Simulation summary

## ZrMoSeTe3 (P3m1), iodine substituting for tellurium (I(Te)) (site 3 of 3), 1 in 12
rVV10 results
substitutional energy: -0.86 eV

## ordered Sc0.5In0.5N (Pmc2_1), tin substituting for scandium (Sn(Sc)), 1 in 8
HSE06 results
substitutional energy: 4.86 eV